DFT results

r²SCAN predicts that an O atom (bonded to 2 In and 2 Zn; to 2 In and 1 Zn without the defect; 2.98 Å from the defect) at an O vacancy with one H 3.2 Å away (charge -1; as H on metal; the missing O was bonded to 1 In, 1 Ga and 2 Zn; the metals nearest to the vacant site are Ga at 1.5 Å, In at 1.9 Å, Zn at 2.2 Å, In at 3.0 Å and In at 3.6 Å) in amorphous In-Ga-Zn oxide (In:Ga:Zn = 2:1:2) (remark: not checked against measurements; a learned potential made the glass; metals trap two of the electrons, and in HSE06 such forms are almost never as stable as charge +1; without the cell's charged background, about 0.2 eV higher per unit of positive charge; with the core hole its sign may differ) has an O 1s XPS binding energy shift (initial-state approximation) referenced to the mean of all O sites in the defect-free film of -0.71 eV and an initial-state oxygen 1s core-electron binding energy minus that of the same atom without the defect of -0.12 eV.

r²SCAN+rVV10 gives the reaction O-Zr(NEtMe)3* + H2S → O-Zr(NEtMe)2(SH)* + HNEtMe (co-reactant's ligand exchange; following O-H* + Zr(NEtMe)4 → O-Zr(NEtMe)3* + HNEtMe; the grafted Zr is bonded to one O and one OH of the surface) on α-cristobalite SiO2(101) slab with 4.9 single Si–OH groups per square nanometer of surface (lateral cell size 1.63 nm²) (remark: this method missed its lab check on barriers) an activation barrier from an intermediate of 0.47 eV, a transition state energy E_TS referenced to the non-interacting reactants of -0.16 eV, a reverse reaction barrier, measured from an intermediate of 1.23 eV and an effective barrier with desorption included (largest climb from any state to a later one along the reaction path) of 1.17 eV.